First-principles data

compound, symmetry, system, functional, work function φ [eV]
(001) tetragonal NbSiAs surface, P4/nmm, -, r²SCAN, 5.16
Pt3Ga, P4/mbm, (100) surface, r²SCAN, 5.07